DFT results

When CuMnSn2Te5 (Cmc2_1) is calculated with r²SCAN+rVV10, the V/N is 28 Å^3/atom.